DFT results

Compound	Space group	Functional	Computed band-gap energy (incl. SOC) [eV]
HfCuAl$_5$ intermetallic	P4/mmm	r2SCAN meta-GGA	0.00
sodium chromium hafnium telluride (Na$_2$CrHf$_2$Te$_6$)	C2/m	r2SCAN+rVV10	0.00